DFT results

Crystal  Symmetry  System  Method  Remark  Result
OH-terminated amorphous HfO2 (6.7 OH nm⁻²)  -  band of the bend of OH bonded to two Hf (the 3rd highest in wavenumber of 3 such; one mode per cell) at the reacting site before the step O-H* + SiMe3(NMe2) → O-SiMe3* + HNMe2, 1.2 nm² cell  r2SCAN+rVV10  such values missed their lab check in r2SCAN+rVV10; one small patch, and a learned potential made the glass  harmonic wavenumber 721 cm-1; harmonic wavenumber with D in place of H 526 cm-1
cubic Y2O3  Ia-3, #206  complex of a F substitutional on O and a H interstitial, charge 0, C1 symmetry, local vibrational mode: the highest of 3  HSE06 at r2SCAN's lattice  -  harmonic wavenumber (80-site cell, one k-point) 1241 cm-1
SiO2(101) (α-cristobalite, 4.9 single silanols/nm²)  -  band of the antisymmetric Ge-O stretch of OH bonded to Ge (mixed with the Ge-O stretch of O bonded to Ge and Hf; torsion of OH bonded to Ge; one mode per cell) at the reacting site after the step Ge-O-H* + Hf(NMe2)4 → Ge-O-Hf(NMe2)3* + HNMe2 (earlier: GeCl4 binds at O-H and loses Cl as HCl, then H2O replaces the grafted group's Cl with OH, releasing HCl (three times)), 1.6 nm² cell  r2SCAN+rVV10  such values missed their lab check in r2SCAN+rVV10; the product may have lower forms  harmonic wavenumber 768 cm-1
monoclinic ZrO2  P2_1/c, #14  complex of a Si substitutional on Zr and an Y substitutional on Zr, charge -1, C1 symmetry, local vibrational mode: the highest of 3  r2SCAN meta-GGA  its lab check passed, but had no case like this  harmonic wavenumber 919 cm-1; harmonic wavenumber (³⁰Si in place of ²⁸Si at the defect's Si) 908 cm-1; harmonic wavenumber (¹⁸O in place of ¹⁶O at an O 1.64 Å from the defect's Si) 912 cm-1
OH-terminated amorphous InGaZnO4 (6.9 OH nm⁻²)  -  gain peak (mostly the symmetric C-H stretch of CH3 bonded to Ga) in the infrared difference spectrum (after less before, reacting groups only, field normal to the surface, 20 cm-1 line width) of the step O-GaMe2* + H2O → O-GaMe(OH)* + CH4 (earlier: GaMe3 binds at O-H and loses Me as CH4), 1.2 nm² cell  r2SCAN+rVV10  such values missed their lab check in r2SCAN+rVV10; one small patch, and a learned potential made the glass; the product may have lower forms  harmonic wavenumber 3035 cm-1
otherwise H-passivated Si(001)-(2×1) surface  -  band of the rock of SiH3 bonded to Si (2 modes per cell) at the reacting site after the step Si2H6(g) → SiH3* + SiH3* (at the two atoms of one dimer (bare Si and bare C)), 2.4 nm² cell  rev-vdW-DF2  the product may have lower forms  harmonic wavenumber (intensity-weighted mean) 495 cm-1
clean (0001) surface of ruthenium  -  band of the W-F stretch of F bonded to Ru and W (mixed with the skeletal bend at W bonded to five F and three Ru; the lower in wavenumber of 2 such; one mode per cell) at the reacting site before the step WF5* → WF4* + F* (earlier: WF6 dissociates at its bond to F), 1.0 nm² cell  DFT (PBEsol)  such values missed their lab check in r2SCAN+rVV10  harmonic wavenumber 359 cm-1
B4 ZnO  -  complex of a N substitutional on O and a S substitutional on O, charge +2, C1 symmetry, local vibrational mode: the 4th highest of 4, an asymmetric Zn-S-Zn stretch, in a phonon gap  r2SCAN meta-GGA  its lab check passed, but had no case like this  harmonic wavenumber 280 cm-1; harmonic wavenumber (¹⁵N in place of ¹⁴N at the defect's N) 280 cm-1; harmonic wavenumber (³⁴S in place of ³²S at the defect's S) 277 cm-1
(0001)-oriented α-Al2O3 with a hydroxylated surface (15.3 bridging OH sites/nm²)  -  band of the bend of CH bonded to two C and Ru (mixed with the C-C stretch of CH2 bonded to two C; the 7th highest in wavenumber of 7 such; 3 modes per cell) at the reacting site after the step Ru(chd)(CO)3 → Ru(chd)(CO)2* + CO (chd = 1,3-cyclohexadiene), 1.4 nm² cell  rev-vdW-DF2  such values missed their lab check in r2SCAN+rVV10; the product may have lower forms  harmonic wavenumber (intensity-weighted mean) 840 cm-1
amorphous Si3N4 with surface NH2 (4.3 nm⁻²) and NH (4.3 nm⁻²)  -  loss peak (mostly the scissor of NH2 bonded to Si; the lower in wavenumber of 2 such) in the infrared difference spectrum (after less before, reacting groups only, field normal to the surface, 20 cm-1 line width) of the step N-H* + SiMe3(NMe2) → N-SiMe3* + HNMe2, 1.2 nm² cell  r2SCAN+rVV10  such values missed their lab check in r2SCAN+rVV10; one small patch, and a learned potential made the glass; the product may have lower forms  harmonic wavenumber 1541 cm-1
wurtzite GaN  P63mc  interstitial N next to interstitial N, charge +1, C1 symmetry, local vibrational mode: the 7th highest of 7, in a phonon gap  r2SCAN meta-GGA  its lab check passed, but had no case like this  harmonic wavenumber 357 cm-1; harmonic wavenumber (¹⁵N in place of ¹⁴N at both of the defect's N) 353 cm-1
clean (110) surface of tungsten  -  band of the antisymmetric N-C stretch of CH3 bonded to N (mixed with the rock of CH3 bonded to N; the lower in wavenumber of 2 such; one mode per cell) at the reacting site after the step SiMe3(NMe2) → SiMe3* + NMe2*, 1.1 nm² cell  rev-vdW-DF2  such values missed their lab check in r2SCAN+rVV10; the product may have lower forms  harmonic wavenumber 987 cm-1
clean (111) surface of iridium  -  band of the Si-H stretch of SiH bonded to three Ir (one mode per cell) at the reacting site after the step SiH2Cl* → SiH2* + Cl* (earlier: SiH2Cl2 dissociates at its bond to Cl), 1.0 nm² cell  r2SCAN+rVV10  such values missed their lab check in r2SCAN+rVV10; one H had left the Si atom beforehand, which the equation doesn't show; the product may have lower forms  harmonic wavenumber 2213 cm-1; anharmonic wavenumber (Morse estimate) 2130 cm-1; harmonic wavenumber with D in place of H 1595 cm-1
bare Ge(001)-2×1  -  band of the bend of GeH bonded to three Ge (2 modes per cell) at the reacting site after the step GeH4(g) → GeH3* + H* (at the two atoms of one dimer (bare Ge and bare Ge)), 2.6 nm² cell  DFT (PBEsol)  the product may have lower forms  harmonic wavenumber (intensity-weighted mean) 526 cm-1
wurtzite AlN  -  complex of a Ga substitutional on Al and a H interstitial, charge -1, Cs symmetry, local vibrational mode: the 2nd highest of 3  HSE06 at r2SCAN's lattice  -  harmonic wavenumber 1683 cm-1
Si0.5Ge0.5(100)-(2×1) with the single dangling bond of every dimer atom passivated by H  -  band of the antisymmetric deformation of CH3 bonded to N (the lower in wavenumber of 2 such; 2 modes per cell) at the reacting site after the step Si-H* + Hf(NEtMe)4 → Si-Hf(NEtMe)3* + HNEtMe, 1.2 nm² cell  DFT (PBEsol)  one random arrangement of the alloy; the product may have lower forms  harmonic wavenumber (intensity-weighted mean) 1361 cm-1